Q: What does VASP (PBEsol with hybrid band edges) give for Al/N co-doped 4H-SiC (N_Al = 10^20.5 cm⁻³, N_N = 10^19 cm⁻³, T_growth = 2200 °C, anion share = 0.7)?
A: The log10 of the hole concentration in cm⁻³ is 17.83 and the supersaturation (μ − μ_sat) is 0.140 eV.

Task: estimate the VASP (PBEsol) result for 10^19.5 cm⁻³ Nb-doped WS₂ from growth at 700 °C and anion share 0.7.
Answer: log10 of the hole concentration in cm⁻³ 18.99 and supersaturation (μ − μ_sat) -0.582 eV